First-principles data

formula & symmetry & theory & ρ$_{calc}$ [g/cc] & formation energy ΔE$_{cp}$ relative to the most competing phases [meV per atom] & crystal binding energy relative to isolated atoms [eV per atom] \\
\hline
cubic Lu$_{2}$ZnSe$_{4}$ & Fd$\bar{3}$m & r2SCAN+rVV10 & 6.86 & 29 & 4.80 \\